- K2Sc2SnSe6 (C2/m): r2SCAN+rVV10 average K Bader charge 0.81 e, average Sc Bader charge 1.82 e, average Sn Bader charge 1.43 e, average Se Bader charge -1.12 e